First-principles data

With r²SCAN, we obtain for ordered Sn0.25Ge0.75S0.25Te0.25Se0.5 (Aem2) (remark: doubtful: it includes the strain energy of another functional's geometry) a relative energy vs. the Pm ordering with 62% heteroatomic pairs of 12.42 meV atom⁻¹. With Stillinger-Weber (force field), we obtain for ordered Cd0.5Hg0.25Zn0.25S (Pm) (Pm ordered phase, 46% dissimilar pairs) a relative energy vs. the Pm ordering with 62% heteroatomic pairs of -1.146 meV atom⁻¹. With WC, we obtain for Al3SiCP2N (P1) (remark: doubtful: it includes the strain energy of another functional's geometry) a relative energy vs. the Pm ordering with 62% heteroatomic pairs of 117.5 meV atom⁻¹. Calculations on PbCd2ZnSe4 (Pm) (Pm ordered phase, 46% dissimilar pairs) with r²SCAN yield a relative energy vs. the Pm ordering with 62% heteroatomic pairs of -16.58 meV atom⁻¹.